Calculated properties

| Compound | Case | Method | Mean static permittivity (at fixed strain) | Lowest principal static permittivity (at fixed strain) | Middle principal static permittivity (at fixed strain) | Highest principal static permittivity (at fixed strain) |
|---|---|---|---|---|---|---|
| monoclinic (P21/c) ZrO2 with Al on 6.25% of cation sites and F on 3.12% of anion sites | zero stress, one Zr30Al2O62F2 special quasirandom structure (SQS) | PBEsol | 20.3 | 16.6 | 21.4 | 22.8 |